First-principles data

Formula, Space group, System, Functional, Remark, Result
a Ge dangling bond (backed by three Si) with added H near the interface of SiO2 on relaxed Si0.75Ge0.25(001), -, 0.6 Å into the Si0.75Ge0.25 from interface 2, r2SCAN, one site in one model; a lower structure may be missing; the same calculation in HSE06 missed its lab check, binding energy (positive if bound) relative to a free H atom (charge 0 before and after) 3.17 eV; binding energy (positive if bound) relative to a free H atom (Fermi level at the VBM of Si0.75Ge0.25) 3.17 eV; binding energy (positive if bound) relative to a free H atom (Fermi level at mid-gap of Si0.75Ge0.25) 3.17 eV; binding energy (positive if bound) relative to a free H atom (Fermi level at the CBM of Si0.75Ge0.25) 2.96 eV
the reaction Al(N(CH3)2)(CH3)2* → Al(N(CH3)2)(CH3)* + CH3* on Mo(111), -, -, r²SCAN+rVV10//rev-vdW-DF2, this method puts whole depositions too far uphill, reaction energy (each species adsorbed separately) 0.03 eV
the reaction TaCl5(g) + 5 AlI3(g) → Ta(s) + 5 AlClI2(g) + 5/2 I2(g), -, -, optB88-vdW//rev-vdW-DF2, "this method missed its lab check, putting depositions too far uphill", electronic reaction energy 3.70 eV; reaction free energy with each gas at 1 bar (200 °C) 2.55 eV; reaction free energy with each gas at 1 bar (300 °C) 2.32 eV; reaction free energy with each gas at 1 bar (400 °C) 2.09 eV
migration of the H atom deeper into tetragonal MoSi2 at its Si-terminated (112) surface, -, "1.2 H atoms/nm², from its most stable site up to 2.15 Å deep to that 2.15 to 4.3 Å deep, no tunneling", rev-vdW-DF2 + harmonic transition-state theory, not checked against measurements, log10 of the rate constant in s⁻¹ (200 °C) 9.9; log10 of the rate constant in s⁻¹ (300 °C) 10.5; log10 of the rate constant in s⁻¹ (400 °C) 10.9
cubic indium oxide, -, "In-site Na, charge -1, spin 1/2, on the In site with 6 O at a mean 2.18 Å, about C1 symmetry", PBEsol on HSE06 geometries, this charge is never the stable one, net spin on all the In atoms -0.02 electrons; net spin on all the Na atoms 0.00 electrons; net spin on all the O atoms 1.01 electrons
iron–cesium neutral-atom pair in isolation, -, lowest electronic state found, scalar-relativistic r²SCAN, -, energy of the next electron configuration found above the lowest (1.3 Å apart) 0.56 eV; energy of the next electron configuration found above the lowest (1.4 Å apart) 0.84 eV; energy of the next electron configuration found above the lowest (1.8 Å apart) 0.31 eV; energy of the next electron configuration found above the lowest (2 Å apart) 0.12 eV; energy of the next electron configuration found above the lowest (2.2 Å apart) 0.22 eV; energy of the next electron configuration found above the lowest (2.4 Å apart) 0.18 eV
cleavage of the Ga–As bond by H2SO4 in water for the Ga(OH)2(H2O)-AsH2 cluster model of GaAs, -, "3 further explicit waters, etchant at 1 mol/L, its parts already together, a path on which the metal first binds the new group", r²SCAN-D4/SMD//B3LYP-D4, "this method missed its lab check; the change with temperature is unreliable; the metal has fewer neighbors than in many solids, so may react far more easily than its film; the metal may hold too few waters; ωB97M-V's barriers on metals are below measured ones", "log10 of the Eyring rate per bond in s⁻¹ (80 °C, 1 mol/L of preassociated etchant) 4.1; log10 of the Eyring rate per bond in s⁻¹ (160 °C, 1 mol/L of preassociated etchant) 5.7"
a-In–Ga–Zn–O with cation ratio In:Ga:Zn = 2:1:1, -, "O atom (neighbours In at 2.07 Å (which has 5 O), In at 2.11 Å (5 O), In at 2.18 Å (6 O)), defect-free, quenched sample 1, 1 eV broadening, energy scale calibrated to ZnO's measured peak", r²SCAN with a full core hole, such values missed their lab check; a learned potential made the glass, onset of the O K-edge absorption (where the cross-section reaches 0.25 Mb) 530.88 eV; centroid of the O K-edge absorption (over 528 to 548 eV) 538.15 eV; peak energy of the O K-edge absorption (1st of 3 peaks) 532.7 eV; peak energy of the O K-edge absorption (2nd of 3 peaks) 537.5 eV; peak energy of the O K-edge absorption (3rd of 3 peaks) 539.6 eV
gas-phase ligand exchange Rh(C2H4)2(acac) + Al(CH3)3 → Rh(C2H4)2(CH3) + Al(acac)(CH3)2, -, acac: acetylacetonate, PW6B95-D3(BJ)//ωB97X-D3(BJ), not checked against measurements, reaction enthalpy at 298 K -91.1 kJ/mol
AlSb, F-43m, "interstitial Ni, neutral, 1e20 defects/cm³", HSE06 (partly with r²SCAN force constants) + T-matrix and Boltzmann transport, the same calculation in r2SCAN missed its lab check, reduction of the lattice thermal conductivity at 300 K 55 %; added thermal resistivity at 300 K 18 m K/kW
(101) surface of α-cristobalite SiO2 with a single-silanol density of 4.9 nm⁻², -, "Mo atom (in C8H20MoN3; bonded to 3 N, and to O of the surface) of the adsorbed product of the step O-Mo(NtBu)2(NMe2)* + NH3 → O-Mo(NtBu)2(NH2)* + HNMe2 (earlier: Mo(NtBu)2(NMe2)2 binds at O-H and loses NMe2 as HNMe2), coverage 0.61 per nm²", r²SCAN ΔSCF on r²SCAN+rVV10 geometries, "its lab check passed, but had no case like this; its calibration, in a metal, may not carry over; the product may have lower forms; less sure for a transition metal in a compound", "core-level Mo 3d5/2 binding energy (from the vacuum level of the adsorbate-free surface, calibrated to one measured line) 236.52 eV"
"Si(110):H with one H on every top-layer Si atom, plus 6.4 adsorbed H per nm²", -, "reaction H(g) → H(surface), 1.25 nm² cell", r²SCAN+rVV10, "this method missed its lab check on metals; a rebuilt layer, which a real surface needn't reach", mean reaction energy (from zero up to this coverage) -2.28 eV
anatase TiO2 with 1 Sr for Ti and 1 O vacancy in 12 formula units, -, "lowest arrangement found, stress-free, space group P1, the ideal anatase cell's axes a ≤ b", PBEsol, the same calculation in PBEsol on the r2SCAN+rVV10 structure missed its lab check; the anatase cell is partly reconstructed, optical permittivity along a 5.88; optical permittivity along b 6.19; optical permittivity along c 5.60
aqueous cleavage of the Si-O bond of Si(CH3)3-OSi(OH)3 (a cluster model of a silylated oxide or low-k film) by H2O2 (keeping its O-O bond), -, "3 further explicit waters, etchant at 1 mol/L, associative path", r²SCAN-D4/SMD//B3LYP-D4, "this method missed its lab check; in ωB97M-V/SMD it lies below a neighboring minimum, so is no barrier from that side", "Gibbs energy of the first transition state relative to the separated reactants (Si-O forms and 2 H transfers, 25 °C) 120.7 kJ/mol; Gibbs energy of the second transition state relative to the separated reactants (Si-O breaks and 2 H transfers, 25 °C) 122.0 kJ/mol"
an O vacancy near the interface of amorphous SiO2 on β-Ga2O3(-201), -, "1.4 Å into the amorphous SiO2 from interface 1, at a site bonded to 2 Si", HSE06, one site in one model; this method missed its lab check, isotropic Si-29 hyperfine coupling of the atom with the most spin (charge state +1) -1233.1 MHz
"hydroxylated (-111) surface of monoclinic ZrO2, with 4.5 bridging OH groups per nm²", -, "reaction C4H9S* + H2 → BuSH + H* at a full inhibitor layer of butanethiol (bound by BuSH + OH* → C4H9S* + H2O; 3.0 per nm²), 1.33 nm² cell, gas at 10 Pa", transition-state theory on optB88-vdW//r²SCAN+rVV10, r2SCAN+rVV10 missed its lab check on layers' densities and losses; a higher saddle may lie on the way; the reference surface relaxed to a lower form; the surface rearranged as it relaxed, Arrhenius activation energy of the reaction from the adsorbed state (250 °C) 0.81 eV; log10 of the rate constant of the reaction from the adsorbed state in s⁻¹ (250 °C) 4.5; log10 of the reverse rate constant in s⁻¹ (250 °C) 12.4; log10 of the reaction probability per collision (250 °C) -16.4